DFT results

- wurtzite AlN (P6_3mc, hexagonal), O-Ge pair (O_N–Ge_Al), charge -1, spin 1/2, about C1 symmetry, nucleus: Al with 1 O at 1.84 Å and 3 N at 1.90 to 1.96 Å, 2.77 Å from the atom with the most spin: r2SCAN on HSE06 geometries (remark: this charge is never the stable one; the sign means little, as η is near 1) ²⁷Al quadrupolar coupling constant -3.33 MHz
- α-Al2O3 (R-3c), La on Al's site next to Y on Al's site, charge -1, spin 1/2, about C1 symmetry, nucleus: Al with 6 O at 1.78 to 2.06 Å, 4.89 Å from the atom with the most spin: r2SCAN on HSE06 geometries ²⁷Al quadrupolar coupling constant -13.2 MHz, net spin within the atom's Voronoi cell 0.008 electrons